First-principles data

crystal  symmetry  functional  result
ZnKP  P6_3/mmc  TM  calculated band gap E_g 1.09 eV
Cu5Au  P-62m  PBEsol  intrinsic resistivity at 300 K 3.0 μΩ cm
Pd2LaSrAs2  P-3m1  PBEsol  intrinsic resistivity at 300 K 22.4 μΩ cm
NiAs-type SnIr  -  SCAN  calculated band gap E_g 0.00 eV